Computed values

Brittle cleavage parallel to the (111) crystallographic plane of MgO (space group Fm-3m, #225) (interlayer spacing 1.21 Å at the cut, O termination on one face and Mg on the other) was studied in r2SCAN (remark: not checked against measurements; may depend on the slab's thickness), where its relaxed cleavage energy (sum over both faces, 1×1 cell) equals 11.73 J/m^2, its ideal work of separation W_sep to create two unrelaxed surfaces equals 12.51 J/m^2 and its rigid decohesion energy per bond crossing the cleavage plane equals 1.98 eV. Os interstitial migration in Ni3Si (space group Pm-3m, #221) was studied in RPBE on r²SCAN geometries (remark: not checked against measurements; a lower path may be missing), where its Em in the (010) plane equals 0.98 eV, its migration barrier in all three dimensions equals 1.27 eV and its highest saddle-point energy along the Os diffusion path relative to bulk Os equals 5.25 eV. one Re atom on free-standing monolayer 1H-MoSe2 with two neighbouring empty Se columns was studied in RPBE on r²SCAN+rVV10 geometries (remark: the same calculation in r2SCAN+rVV10 missed its lab check), where its binding strength at the deepest site, measured from the isolated atom (positive if bound) equals 5.10 eV and its most favorable site energy, adatom on the perfect sheet as reference equals -4.52 eV. the reaction Hf(NH2)Cp2Cl* → HfCp2(NH)Cl* + H* on Hf/N-terminated HfN(100) was studied in RPBE//rev-vdW-DF2 (remark: this method puts whole depositions too far uphill), where its ΔE_rxn (species adsorbed separately) equals -0.30 eV. Within r²SCAN molecular dynamics, the recoil ejection of NH3 from the surface of initially bare TiN(100), then modified (added H: 11.2 per nm²) (kick along the outward normal to the group NH3 as a whole, which has 1 N-Ti bond to the surface and whose N lies 0.49 Å below the highest atom, 0.71 nm² cell at 0 K, one trajectory after a recoil of 1.129 eV) (remark: may be off, as the trajectory didn't conserve energy well) is found to have a max. displacement in the slab as the NH3 group gets clear of 0.26 angstrom. Within PBEsol, the Σ5 (310)[001] symmetric tilt grain boundary in CsCl-type NiAl (pulled along its normal at 0 K with the lateral lattice held, 112-site bicrystal 5.7 Å across at its narrowest with boundaries 13 Å apart, 450 eV cutoff, strain counted from the clean bicrystal's length, tension positive) is found to have a σn at ε = 15.75% of 21.1 GPa, a σn at ε = 16.5% of 15.2 GPa, a σn at ε = 24% of 15.1 GPa and a σn at ε = 27% of 15.9 GPa. Within HSE06 ΔSCF on r²SCAN+rVV10 geometries, a surface Hf atom (bonded to 4 O and 2 F, and to N of the adsorbate; 1.0 Å below the adsorbate-free surface's top heavy atom) beside intact adsorbed N2H4 on fluorine-terminated m-HfO2(001) with a bridging F density of 7.6 nm⁻² (coverage 0.95 × 10¹⁴ cm⁻²) (remark: its lab check passed, but had no case like this; one of several forms of this termination; the surface is metastable, as it has a lower form; less sure for a transition metal in a compound) is found to have a Hf 4f7/2 BE shift from the substrate signal of 0.12 eV. Within r²SCAN+rVV10, a lone Cl ad-atom on W(100) (remark: this method missed its lab check on barriers; a lower route may have been missed; the slab's magnetism may be an artefact) is found to have an activation energy for adatom hopping along the easiest direction of 0.379 eV and an activation energy for surface diffusion by hopping, second-lowest-barrier direction of 0.410 eV. The band of the symmetric N-H stretch of NH2 bonded to Si (one mode per cell) at the reacting site after the step NH3(g) → NH2* + H* (at two bonded surface atoms (bare Si and bare Si)) on otherwise H-covered Si(110) (1.3 nm² cell) was studied in rev-vdW-DF2 (remark: not checked against measurements; the product may have lower forms), where its integrated IR absorption intensity per cell, polarised along the surface normal equals 1.0 km/mol. the surface reaction NH3(ads) + F(ads) → NH2(ads) + HF(ads) on Rh(100) was studied in harmonic transition-state theory on rev-vdW-DF2 (remark: this method missed its lab check on barriers; a lower minimum lies just before the saddle), where its log10 k_fwd (s⁻¹ per site, unit coverages) at 200 °C equals 6.3, its log10 k_fwd (s⁻¹ per site, unit coverages) at 300 °C equals 7.3 and its log10 k_fwd (s⁻¹ per site, unit coverages) at 400 °C equals 7.9. Within LAK on r²SCAN geometries, an O atom (bonded to 1 In and 2 Ga at 1.80 to 2.18 Å) in a-InGaO (In:Ga = 1:5) (defect-free, melt-quenched sample 3) (remark: such values missed their lab check; a learned potential made the glass) is found to have a C_Q (e²qQ/h) of ¹⁷O of 4.10 MHz. Within r2SCAN, P on Si's site with added H near the interface of HfO2/SiO2 on Si(001) (3.1 Å inside the Si from interface 1, where its top (001) surface meets SiO2) (remark: one site in one model; the passivant doesn't stay bonded at the defect; not checked against measurements) is found to have an Eb (positive if bound) vs. H_i at a depth of 6.5 Å in Si, at EF = Ev(Si) of -0.19 eV, an E_bind w.r.t. interstitial H lying 6.5 Å into the Si (mid-gap Fermi energy in Si, positive for exothermic binding) of 0.57 eV and a H binding energy referenced to an interstitial site 6.5 Å inside the Si (Fermi energy at the CBM of Si, positive if favorable) of 0.94 eV. Within r²SCAN molecular dynamics, the recoil ejection of OH from the surface of amorphous SiO2 with 2.1 OSiMe3 and 2.1 OH groups per nm² (8.33 eV center-of-mass recoil of OH along the outward normal, with its O atom 4.09 Å below the highest atom and 1 O-Si bond to the substrate, cell area 1.45 nm², T = 0 K, one trajectory) (remark: may be off, as the trajectory didn't conserve energy well; a learned potential made the glass) is found to have an atomic-sphere magnetic moment of the OH group at t = 5.64 fs of 0.00 μB, an atomic-sphere magnetic moment of the OH group at t = 11.57 fs of 0.00 μB, an atomic-sphere magnetic moment of the OH group at t = 19 fs of 0.00 μB, an atomic-sphere magnetic moment of the OH group at t = 27.68 fs of 0.00 μB, an atomic-sphere magnetic moment of the OH group at t = 42.63 fs of 0.47 μB and an atomic-sphere magnetic moment of the OH group at t = 68.13 fs of 0.48 μB. An O atom (in ClMoO2; bonded to Mo) of reacted MoO2Cl2 (split into ClMoO2 (on Ga and O) and Cl (on Ga)) on clean β-Ga2O3(010) slab (coverage 0.73 × 10¹⁴ cm⁻²) was studied in r²SCAN ΔSCF on r²SCAN+rVV10 geometries (remark: not checked against measurements; the surface is metastable, as it has a lower form; other products may be lower), where its O 1s BE shift, initial-state part (reference: O bonded to Mo in gas-phase MoO2Cl2) equals -0.13 eV. F on O's site next to Ta on Hf's site in HfZrO4 (space group Pc) (an ordered alloy, in its lowest form at each charge) was studied in DD-r²SCAN (remark: the pair may not be bound; its two charges lie on unlike sites or axes; not checked against measurements), where its transition level (2-/1+) above Ev equals 5.36 eV, its pressure derivative of the (+1/-2) level position above the valence-band maximum equals 10 meV/GPa and its pressure coefficient of the (+1/-2) transition level relative to the conduction band, as depth below the CBM equals 4 meV/GPa. Va_Zr in ZrSiO4 (space group I41/amd, #141) (total spin moment of 0 μB in the -2 charge state and 1 μB in the -3 charge state) was studied in r2SCAN (remark: a lower electronic state was found; one charge is never the lowest (negative U); one vibration describes it poorly; such values missed their lab check), where its Huang–Rhys factor on the q = -2 potential energy surface, starting from the q = -3 structure equals 11, its effective vibrational energy ħΩ of the charge -2 state along the -2/-3 configuration coordinate equals 89 meV, its Huang–Rhys factor on the q = -3 potential energy surface, starting from the q = -2 structure equals 100 and its effective vibrational energy ħΩ of the charge -3 state along the -2/-3 configuration coordinate equals 41 meV.